Calculated properties

* TiNbIn (P6₃/mmc): PBEsol with the coupling to phonons Sommerfeld coefficient γ 5.07 mJ/(mol K²)